Simulation summary

Crystal  Symmetry  Theory  Log moment slope with log volume  Hydrostatic bulk modulus [GPa]
CoNi$_{2}$Pd$_{6}$  Fmmm  DFT (r2SCAN)  0.14  182
ScNbFe$_{4}$  F$\bar{4}$3m  DFT (r2SCAN)  1.21  136
AgNiCoF6  C2/c  r2SCAN+U  0.06  46.3
VCoNi$_{2}$  Amm2  DFT (r2SCAN)  2.82  219
Zr$_{2}$AgAl$_{3}$  R$\bar{3}$m  DFT (r2SCAN)  0.99  121
CrPt$_{9}$Sb$_{2}$  P4/mmm  DFT (r2SCAN)  0.18  209
Ba$_{3}$RuN$_{3}$  P6$_{3}$/m  DFT (r2SCAN)  0.11  46.5
Cr2P  P-62m  DFT (r2SCAN)  1.54  102
CeAuAl  Pnma  DFT (r2SCAN)  0.86  76.5
MgFe$_{6}$Ga$_{6}$  Immm  DFT (r2SCAN)  0.93  117
Y3Fe  Cmcm  DFT (r2SCAN)  0.77  45.5
Sr$_{2}$PtAlO$_{6}$  R$\bar{3}$m  DFT (r2SCAN)  0.25  135
TiV$_{2}$Se$_{4}$  C2/m  DFT (r2SCAN)  0.60  70.8
Hf$_{3}$Zr$_{3}$FeTe$_{2}$  P$\bar{6}$2m  DFT (r2SCAN)  2.54  120
RhO$_{2}$  P4$_{2}$/mnm  DFT (r2SCAN)  1.46  257
HfNi$_{2}$Ir  P4/mmm  DFT (r2SCAN)  5.79  220